First-principles data

According to vdW-DF-cx, a neutral vacancy on the La sublattice (VLa) in LaIr2Zn2B in P4/mmm, #123 (24-atom cell) has a N(E) within ~0.4 eV of E_F of 0.353 states/eV per atom.

According to optB88-vdW, V3Ir5 in Amm2, #38 has a N(E) within ~0.4 eV of E_F of 0.872 states/eV per atom.

At the r²SCAN level, a Sb atom occupying a Mg lattice site (SbMg) (site 1 of 2) in Mg2WMoO6 in R3, #146 (1 in 8) shows a N(E) within ~0.4 eV of E_F of 0.189 states/eV per atom, a DOS spin polarization near E_F of -86.86 %, a total spin magnetic moment of the cell of 7 μB and a maximum atom-resolved spin moment of 1.786 μB.

At the HSE12s level, La2NTe in Cccm, #66 shows a N(E) within ~0.4 eV of E_F of 0.460 states/eV per atom.

According to SCAN, neutral interstitial H (H_i) in WCr4 in I4/m, #87 (25-atom cell) has a N(E) within ~0.4 eV of E_F of 0.666 states/eV per atom.

According to PBEsol, Pd3Ag2Sn in P2/m, #10 has a N(E) within ~0.4 eV of E_F of 0.331 states/eV per atom.

According to HSE06, an Au atom occupying an Ag lattice site (AuAg) in AgBiF5 in C2/c, #15 (1 in 4) (remark: doubtful: the cell isn't fully relaxed) has a N(E) within ~0.4 eV of E_F of 0.003 states/eV per atom.

At the r²SCAN level, MoPd6Zn in P4/mmm, #123 shows a N(E) within ~0.4 eV of E_F of 0.571 states/eV per atom.

According to HISS, La3Pt4 in R-3, #148 has a N(E) within ~0.4 eV of E_F of 0.408 states/eV per atom.

At the r2SCAN+rVV10 level, a neutral Ni vacancy (next to 8 Co and 4 Ni) in Co4Ni3Ag in P2/m (32-atom cell) shows a N(E) within ~0.4 eV of E_F of 0.901 states/eV per atom, a DOS spin polarization near E_F of -69.62 %, a total spin magnetic moment of the cell of 38.09 μB and a maximum atom-resolved spin moment of 2.069 μB.

According to LDA, Hf substituting for Ti (11-fold site) in TiMnGe in Ima2 (1 in 12) has a N(E) within ~0.4 eV of E_F of 0.799 states/eV per atom, a DOS spin polarization near E_F of -31.42 %, a total spin magnetic moment of the cell of 13.4 μB and a maximum atom-resolved spin moment of 1.769 μB.

According to HISS, an Au atom occupying a Si lattice site (AuSi) in Ir2Si in Pnma, #62 (1 in 8) has a N(E) within ~0.4 eV of E_F of 0.271 states/eV per atom.

According to revTPSS, MgScNi4 in F-43m, #216 has a N(E) within ~0.4 eV of E_F of 0.820 states/eV per atom.

At the r²SCAN level, a Ga atom occupying a Zn lattice site (GaZn) (site 2 of 3) in Sr2Au3Zn4Al in C222, #21 (1 in 12) shows a N(E) within ~0.4 eV of E_F of 0.420 states/eV per atom.

At the HSE03 level, K8Na3Tl13 in R-3m (remark: doubtful: the average over energy may be far from the value at the Fermi level itself, and can even change the other way) shows a N(E) within ~0.4 eV of E_F of 0.414 states/eV per atom.

According to PBEsol+SOC, SrCuBi in P-6m2, #187 has a N(E) within ~0.4 eV of E_F of 0.302 states/eV per atom.